The neutral point defect V(Cl) in rhombohedral ScCl3 (space group R-3) (under +1.5% of biaxial strain in the (0001) plane, 32-atom cell, Cl-rich) was studied in PBE+D3(BJ), where its E_f equals 3.90 eV.

The neutral point defect V(Ba) in C15 Laves phase Pd2Ba (24-atom cell, Ba-rich) was studied in DFT-r2SCAN, where its E_f equals 1.70 eV.

A neutral As vacancy (site 4 of 7) in SbAs7 (space group Pm) (64-atom cell, Sb-rich) was studied in PBE+D3(BJ), where its E_f equals 1.30 eV.

The neutral point defect V(Al) in rhombohedral AlGaO3 (space group R32) (40-atom cell, from the pure elements) was studied in DFT-PBEsol, where its E_f equals 12.22 eV.

The neutral point defect V(C) (next to 3 Hf, 1 Nb and 2 Ta) in monoclinic NbTaHf2C4 (space group P2/m) (32-atom cell, from the pure elements) was studied in DFT-PBEsol, where its E_f equals 1.04 eV.

The neutral point defect V(Zn) in rhombohedral ZnGaInO4 (space group R3m) (28-atom cell, from the pure elements) was studied in PBE+D3 (remark: doubtful: it includes the strain energy of another functional's geometry), where its E_f equals 6.09 eV.

The neutral point defect V(Te) (site 1 of 3) in 1T'-TaTe2 (27-atom cell, Te-rich) was studied in PBE+D3(BJ), where its E_f equals 2.79 eV.

The neutral point defect B(i) in MgCu2-type Zn2Zr (24-atom cell, Zr-rich) was studied in DFT-r2SCAN, where its E_f equals 1.20 eV.

A neutral N vacancy (site 3 of 3) in Sc4InN5 (space group R-3m) (30-atom cell, from the pure elements) was studied in DFT-PBE (remark: doubtful: it includes the strain energy of another functional's geometry), where its E_f equals 3.51 eV.

Within DFT-PBEsol, the neutral point defect Cu(i) in trigonal AlInN2 (space group P3m1) (36-atom cell, from the pure elements) (remark: doubtful: it includes the strain energy of another functional's geometry) is found to have an E_f of 3.65 eV.

The neutral point defect S(Se) (site 3 of 3) in monoclinic Mo3WSe3S3Te2 (space group Pm) (24-atom cell, from the pure elements) was studied in MACE-MPA-0+D3(BJ) (machine-learned potential), where its E_f equals -0.37 eV.

A neutral Ga vacancy in GaAl4 (space group P-1) (35-atom cell, Al-rich) was studied in SevenNet-l3i5 (machine-learned potential), where its E_f equals 0.35 eV.

The neutral point defect V(Sb) (site 3 of 4) in trigonal Ga3PSb2 (space group P3m1) (36-atom cell, from the pure elements) was studied in DFT-r2SCAN (remark: doubtful: it includes the strain energy of another functional's geometry), where its E_f equals 2.93 eV.

Within SevenNet-0+D3(BJ) (machine-learned potential), the neutral point defect V(I) (site 1 of 4) in hexagonal PbI2 (space group P6_3mc) (36-atom cell, Pb-rich) is found to have an E_f of 0.34 eV.

A neutral K-on-Rb antisite (site 1 of 2) in Rb3K3Au2O2 (space group P-4m2) (30-atom cell, from the pure elements) was studied in DFT-PBE, where its E_f equals -0.08 eV.

A neutral Sn vacancy (site 1 of 2) in Cu5NiSn2 (space group Pmm2) (32-atom cell, from the pure elements) was studied in DFT-PBE, where its E_f equals 1.71 eV.

The neutral point defect In(P) (next to 4 In) in trigonal GaIn2P3 (space group P3m1) (under +0.5% of biaxial strain in the (0001) plane ({111} on the underlying cubic axes), 24-atom cell, from the pure elements) was studied in MACE-MPA-0 (machine-learned potential), where its E_f equals 1.98 eV.

The neutral point defect V(Pt) in AuCu3-type Pt3Y (32-atom cell, Pt-rich) was studied in DFT (LDA) (remark: doubtful: it includes the strain energy of another functional's geometry), where its E_f equals 1.85 eV.

A neutral Sb-on-In antisite in CuAu-ordered InGaSb2 (space group P-4m2) (32-atom cell, from the pure elements) was studied in DFT-PBE, where its E_f equals 1.34 eV.

A neutral Ge interstitial in GeSi3 (space group P3m1) (36-atom cell, Ge-rich) was studied in DFT-PBEsol (remark: doubtful: it includes the strain energy of another functional's geometry), where its E_f equals 2.96 eV.

The neutral point defect V(Si) in a sheet of SiTe2 (36-atom cell, Te-rich) was studied in DFT-PBE (remark: doubtful), where its E_f equals 1.52 eV.

The neutral point defect Te(i) in hexagonal WNbS2Te2 (space group P-6m2) (24-atom cell, from the pure elements) was studied in optB88-vdW (remark: doubtful: it includes the strain energy of another functional's geometry), where its E_f equals 4.58 eV.

Within WC, a neutral H interstitial in Cd3Zn2S5 (space group Cm) (30-atom cell, from the pure elements) (remark: doubtful: it includes the strain energy of another functional's geometry) is found to have an E_f of 1.90 eV.

Within DFT-PBEsol, the neutral point defect B(i) in hexagonal MnB2 (space group P6/mmm) (24-atom cell, B-rich) is found to have an E_f of 4.01 eV.

Within RPBE+D3, the neutral point defect Li(i) in periclase (MgO) (54-atom cell, O-rich) (remark: doubtful: it includes the strain energy of another functional's geometry) is found to have an E_f of 5.65 eV.

The neutral point defect Li(i) in triclinic SiO2 (space group P1) (24-atom cell, Si-rich) was studied in DFT (LDA) (remark: doubtful: it includes the strain energy of another functional's geometry), where its E_f equals 0.83 eV.

Within r2SCAN+D3(BJ), the neutral point defect Y(Nb) in monoclinic NbYO4 (space group P2/c) (24-atom cell, from the pure elements) (remark: doubtful: it includes the strain energy of another functional's geometry) is found to have an E_f of 4.24 eV.

Within DFT-r2SCAN, the neutral point defect V(Al) (site 2 of 3) in trigonal Al3GaN4 (space group P3m1) (32-atom cell, from the pure elements) (remark: doubtful: it includes the strain energy of another functional's geometry) is found to have an E_f of 9.44 eV.

A neutral O interstitial in ZrMoSe4 (space group P-6m2) (24-atom cell, from the pure elements) was studied in rVV10, where its E_f equals -2.64 eV.

Within DFT-PBEsol, the neutral point defect V(C) in orthorhombic RuC2 (space group Pmmn) (24-atom cell, Ru-rich) is found to have an E_f of 3.08 eV.

Within MACE-MPA-0 (machine-learned potential), the neutral point defect V(N) (next to 3 Ge and 1 Mg) in rhombohedral MgGeN2 (space group R3m) (28-atom cell, from the pure elements) is found to have an E_f of 1.94 eV.

The neutral point defect H(i) in trigonal Ge3C (space group P3m1) (36-atom cell, Ge-rich) was studied in DFT-PBE (remark: doubtful: it includes the strain energy of another functional's geometry), where its E_f equals 0.17 eV.